Calculated properties

## Cs2HgI4 (I4/mmm)
DFT (r2SCAN) results
mass per unit volume: 4.66 g/cm³
energy above the convex hull of competing phases: 54 meV/atom
E_coh per atom: 2.14 eV atom⁻¹

## CsAlH4 (I41/amd)
r2SCAN+rVV10 results
mass per unit volume: 2.48 g/cm³
energy above the convex hull of competing phases: -10 meV/atom
E_coh per atom: 2.62 eV atom⁻¹

## Li3NbO4 (P63mc)
r2SCAN+rVV10 results
mass per unit volume: 3.37 g/cm³
E_coh per atom: 5.50 eV atom⁻¹

## ZrBa₂Si₂O₈ (P4bm)
DFT (r2SCAN) results
mass per unit volume: 4.60 g/cm³
energy above the convex hull of competing phases: 25 meV/atom
E_coh per atom: 6.55 eV atom⁻¹

## Heusler AlHfCu₂ (Fm3̄m)
DFT (r2SCAN) results
mass per unit volume: 9.45 g/cm³
energy above the convex hull of competing phases: 14 meV/atom
E_coh per atom: 4.79 eV atom⁻¹
density of states at the Fermi energy: 0.28 per eV per atom

## SrTiGeO5 (P21/c)
DFT (r2SCAN) results
mass per unit volume: 4.67 g/cm³
energy above the convex hull of competing phases: -18 meV/atom
E_coh per atom: 5.93 eV atom⁻¹

## K2PdIF3 (Amm2)
DFT (r2SCAN) results
mass per unit volume: 4.07 g/cm³
energy above the convex hull of competing phases: 54 meV/atom
E_coh per atom: 3.42 eV atom⁻¹

## Al₂MgTe₂S₂ (R3̄m)
r2SCAN+rVV10 results
mass per unit volume: 3.62 g/cm³
energy above the convex hull of competing phases: 11 meV/atom
E_coh per atom: 3.96 eV atom⁻¹

## NbMg₂B₄ (Immm)
DFT (r2SCAN) results
mass per unit volume: 4.14 g/cm³
E_coh per atom: 5.28 eV atom⁻¹
density of states at the Fermi energy: 0.174 per eV per atom

## Cs2Zr3O7 (P-421m)
r2SCAN+rVV10 results
mass per unit volume: 4.02 g/cm³
energy above the convex hull of competing phases: 239 meV/atom
E_coh per atom: 6.31 eV atom⁻¹

## HfS₂ (I4₁/amd)
DFT (r2SCAN) results
mass per unit volume: 5.70 g/cm³
energy above the convex hull of competing phases: 113 meV/atom
E_coh per atom: 5.78 eV atom⁻¹
lab value: HfS2 (hexagonal, P-3m1): density 6.03 g/cm³ (theoretical density)

## Mo₂PbBaO₈ (I4̄)
DFT (r2SCAN) results
mass per unit volume: 5.80 g/cm³
energy above the convex hull of competing phases: 6 meV/atom
E_coh per atom: 5.60 eV atom⁻¹

## YGeTe₃ (R3̄)
r2SCAN+D4 results
mass per unit volume: 5.30 g/cm³
energy above the convex hull of competing phases: -14 meV/atom

## NiAs-type TiTe
DFT (PBE) results
mass per unit volume: 6.82 g/cm³
energy above the convex hull of competing phases: 110 meV/atom
E_coh per atom: 4.46 eV atom⁻¹
density of states at the Fermi energy: 0.78 per eV per atom

## HgBr (R3̄m)
optB86b-vdW results
mass per unit volume: 6.22 g/cm³
lab value: HgBr (I4/mmm): density 7.51 g/cm³

## double perovskite UMgSr₂O₆
DFT (r2SCAN) results
mass per unit volume: 6.42 g/cm³
energy above the convex hull of competing phases: 9 meV/atom
E_coh per atom: 6.09 eV atom⁻¹

## Ta₂ScC₂N (P4/nmm)
r2SCAN+rVV10 results
mass per unit volume: 11.11 g/cm³
energy above the convex hull of competing phases: 5 meV/atom
E_coh per atom: 8.08 eV atom⁻¹
density of states at the Fermi energy: 0.29 per eV per atom

## NbLiTe₂ (P2₁/m)
DFT (r2SCAN) results
mass per unit volume: 6.40 g/cm³
E_coh per atom: 3.91 eV atom⁻¹
density of states at the Fermi energy: 0.286 per eV per atom

## Ba₃NaS₃Br (R3m)
DFT (r2SCAN) results
mass per unit volume: 3.91 g/cm³
energy above the convex hull of competing phases: 70 meV/atom
E_coh per atom: 4.37 eV atom⁻¹

## cubic PbCsCl₃
DFT (r2SCAN) results
mass per unit volume: 4.05 g/cm³
energy above the convex hull of competing phases: 11 meV/atom
lab value: density 4.168 g/cm³ (cubic perovskite, 323 K, X-ray)

## AlScGe (I4/mmm)
DFT (r2SCAN) results
mass per unit volume: 4.48 g/cm³
energy above the convex hull of competing phases: 6 meV/atom
E_coh per atom: 4.47 eV atom⁻¹
density of states at the Fermi energy: 0.39 per eV per atom

## Nb₄TiSb₂Te₂ (C2/m)
r2SCAN+rVV10 results
mass per unit volume: 7.93 g/cm³
E_coh per atom: 5.15 eV atom⁻¹
density of states at the Fermi energy: 0.313 per eV per atom

## Sr2TiSnO6 (P21/c)
DFT (r2SCAN) results
mass per unit volume: 5.78 g/cm³
energy above the convex hull of competing phases: 7 meV/atom
E_coh per atom: 5.82 eV atom⁻¹

## 3R β-In₂Se₃
r2SCAN+rVV10 results
mass per unit volume: 6.09 g/cm³
energy above the convex hull of competing phases: 14 meV/atom
E_coh per atom: 3.34 eV atom⁻¹
lab value: In2Se3 (hexagonal): density 5.8 g/cm³ (298 K); In2Se3 (phase not stated): cohesive energy 3.05 eV per atom (heats of formation)